Calculated properties

Ag<sub>3</sub>MnBr<sub>6</sub>Cl<sub>2</sub> in #12 by HSE06 -> calculated least direct gap 0.48 eV
Cs<sub>2</sub>V<sub>2</sub>O<sub>6</sub>·H<sub>2</sub>O in #57 by HSE06 -> calculated least direct gap 4.70 eV, calculated band gap with spin-orbit coupling 4.70 eV
RbPuGeTe3 in P21/m by HSE06 -> calculated least direct gap 1.13 eV
Ca₂RuSbO₆ in No. 14 by HSE06 -> calculated least direct gap 2.26 eV